First-principles data

Q: What does PBEsol give for the (10-10) surface plane of lithium selenoindate in R-3m (5.6 Å thick layer)?
A: The specific surface energy is 0.60 J/m2.

Q: What does PBEsol give for the (11-20) surface plane of Nb3TiC2Ge2 in P3m1 (7.9 Å thick layer)?
A: The specific surface energy is 2.54 J/m2.

Q: What does r²SCAN+D3(BJ)-ATM give for the (11-20) surface plane of BeZn4S5 in R3m (5.6 Å thick layer) (remark: doubtful: it includes the strain energy of another functional's geometry)?
A: The specific surface energy is 0.67 J/m2.

Task: estimate the r²SCAN+D3(BJ)-ATM result for the (100) surface plane of Fr2TaOCl5 in I4mm (14.2 Å thick layer) (remark: doubtful: it includes the strain energy of another functional's geometry).
Answer: specific surface energy 0.15 J/m2

Q: What does r²SCAN+D3(BJ)-ATM give for the (100) surface plane of orthorhombic lanthanum titanium trioxide (8.4 Å thick layer)?
A: The specific surface energy is 1.47 J/m2.

Task: estimate the r2SCAN result for the (010) surface of K2Ni3Se4 in Fddd (5.2 Å film).
Answer: specific surface energy 0.78 J/m2

Task: estimate the PBEsol result for the (010) surface plane of HfTiSiGe in P21/m (7.4 Å thick layer).
Answer: specific surface energy 1.91 J/m2

Q: What does PBEsol give for the (11-20) surface of PtNi2Cu3 in P3m1 (6.5 Å film)?
A: The specific surface energy is 2.17 J/m2.

Task: estimate the PET-OMat-S (machine-learned potential) result for the (110) surface plane of W2Mo3 in I4/mmm (8.9 Å thick layer).
Answer: specific surface energy 2.96 J/m2

Q: What does MACE-MPA-0 (machine-learned potential) give for the (010) surface plane of Sc2AgGa2 in C2/m (4.2 Å thick layer)?
A: The specific surface energy is 1.16 J/m2.

Task: estimate the SOGGA result for the (110) surface plane of HfAuAg in P4/mmm (9.9 Å thick layer) (remark: doubtful: it includes the strain energy of another functional's geometry).
Answer: specific surface energy 1.49 J/m2

Q: What does WC give for the (100) surface of La2Ni2In in P4/mbm (7.5 Å film) (remark: doubtful: it includes the strain energy of another functional's geometry)?
A: The specific surface energy is 1.36 J/m2.

Task: estimate the r²SCAN+SOC result for the (11-20) surface plane of HfTiN in P3m1 (6.2 Å thick layer) (remark: doubtful: it includes the strain energy of another functional's geometry).
Answer: specific surface energy 2.43 J/m2

Task: estimate the r2SCAN result for the (110) surface plane of CoPt4Ni in P4/mmm (5.7 Å thick layer) (remark: doubtful).
Answer: specific surface energy 2.27 J/m2

Q: What does HSE06 give for the (001) surface of FeRh2Al8 in Immm (10.7 Å film) (remark: not the ground state; doubtful: it includes the strain energy of another functional's geometry)?
A: The specific surface energy is 1.82 J/m2.

Q: What does r²SCAN+SOC give for the (100) surface of YMoN3 in Ama2 (3.7 Å film) (remark: doubtful: it includes the strain energy of another functional's geometry)?
A: The specific surface energy is 1.18 J/m2.